compound & method & remark & distance to the nearest H atom (at its lowest site) [Å] & height above the clean surface's outermost atom (at its lowest site) [Å] & Bader charge (at its lowest site) [e] & magnitude of its Hirshfeld spin moment (at its lowest site) [μB] \\
\hline
a single In adatom on Si(100)-(2×1), with one H on each dimer atom & r²SCAN+rVV10 & may depend on the cell and k-mesh & 2.88 & -0.31 & 0.59 & 0.00 \\